Calculated properties

## Cl substituting for Ti at the coincidence interface of C54 TiSi2(001) with Ti-terminated TiN(111), most stable site, one solute atom per 1.38 nm², matched at 7:19 surface cells, rotated by 4.2°, TiN strained by -3.1% and -3.6%, with a the shortest axis and c the longest
DFT (r2SCAN) results
remark: an idealized interface, with no sites tried inside the TiN; the host has moments that may be an artifact; the interface was relaxed in a higher electronic state
nearest Ti neighbour distance from the Cl solute: 2.28 Å
nearest Si neighbour distance from the Cl solute: 2.85 Å
QTAIM charge of the Cl solute: -0.83 e
on-site moment of the Cl solute by Hirshfeld population analysis: 0.00 μ_B
site volume of the Cl solute from Voronoi tessellation: 17.9 Å³